DFT results

HSE06 run on Sn3InAu10Co2 [No. 8] finished: D(E) averaged from about 0.4 eV below to about 0.4 eV above E_F = 0.257 states/eV per atom, spin polarization around the Fermi energy = -6.12 %, max. atomic spin moment m_s = 1.981 μ_B
HISS run on LaTiAlGe2 [I-4m2] finished: D(E) averaged from about 0.4 eV below to about 0.4 eV above E_F = 0.435 states/eV per atom